Simulation summary

Within ωB97X-D3(BJ), the product complex of the gas-phase protolysis Ni(CH2CHCH2)Cp + HBr → NiCpBr + CH3CHCH2 (singlet) is found to have an entropy change from the isolated reactants at 298 K and 1 bar of -137.0 J/(mol K) and a q_Hirshfeld (first reactant fragment) of 0.26 e. an intermediate of the gas-phase reaction Ru(cyclo[CHCHCHCHN])(EtCp) + Si(CH3)(OSiH3)3 → Ru(cyclo[CHCHCHCHN])(CH3) + Si(OSiH3)3(cyclo[C(CH2CH3)CHCHCHCH]) (singlet, whose only reacting bonds are the old Ru-C and the new Ru-C; second reactant: a molecular model of a methyl; surface modeled: a low-k organosilicate) was studied in ωB97X-D3(BJ), where its entropy change from the isolated reactants at 298 K and 1 bar equals -220.6 J/(mol K), its ruthenium–silicon interatomic distance for the additional bond joining the reactants equals 2.32 Å, its Ru–Si Mayer BO (additional inter-reactant bond) equals 0.78, its carbon–silicon interatomic distance for the additional bond joining the reactants equals 2.68 Å, its C–Si Mayer BO (additional inter-reactant bond) equals 0.20 and its q_Hirshfeld (first reactant fragment) equals 0.34 e. Within ωB97X-D3(BJ), an intermediate of the gas-phase ligand exchange Rh(EtCp)(chd) + AlH3 → RhH(chd) + AlH2(EtCp) (singlet, with both the old and the new bonds; chd: 1,3-cyclohexadiene) is found to have an entropy change from the isolated reactants at 298 K and 1 bar of -160.7 J/(mol K), a rhodium–aluminum interatomic distance for the additional bond joining the reactants of 2.38 Å, a Rh–Al Mayer BO (additional inter-reactant bond) of 0.53, a rhodium–hydrogen interatomic distance for the additional bond joining the reactants of 1.73 Å, a Rh–H Mayer BO (additional inter-reactant bond) of 0.41 and a q_Hirshfeld (first reactant fragment) of 0.05 e. the reactant complex of the gas-phase abstraction Cu(dmap)2 + CH3 → Cu(CH3N(CH3)CHCH(CH3)O)(dmap) + CH4 (singlet; dmap: 1-dimethylamino-2-propoxide) was studied in ωB97X-D3(BJ), where its entropy change from the isolated reactants at 298 K and 1 bar equals -158.3 J/(mol K), its copper–carbon interatomic distance for the additional bond joining the reactants equals 1.91 Å, its Cu–C Mayer BO (additional inter-reactant bond) equals 0.99 and its q_Hirshfeld (first reactant fragment) equals 0.08 e.